Within hybrid DFT (HSE06), the Cd_Pd defect (13-fold site) in Pd6Al5 (C2/m, monoclinic) (1 in every 18 substituted) (remark: doubtful: a label or description may not fit the structure that was computed) is found to have a substitutional energy of 1.13 eV.
Mg2CuNiGe2 (Ibam, orthorhombic) was studied in DFT-PBEsol, where its density of states N(E) averaged over approximately E_F ± 0.4 eV equals 0.442 states/eV per atom.